Computed values

When Bi₂HgSe₂Cl₄ (C2/m, #12) is calculated with hybrid DFT (HSE06), the calculated E_g is 2.32 eV.